Calculated properties

AlMe2Cl adsorbed on amorphous SiO2 with 2.1 OSiMe3 and 2.1 OH per nm², coverage 0.69 per nm², intact | HSE06-D3//r2SCAN+rVV10 (remark: not checked against measurements; distant slab atoms move, so it may depend on the cell's size; one small patch, and a learned potential made the glass; counts from the monomer, though the vapour can be largely dimers; the surface is metastable, as it has a lower form) | binding energy to the surface (negative if bound): -1.40 eV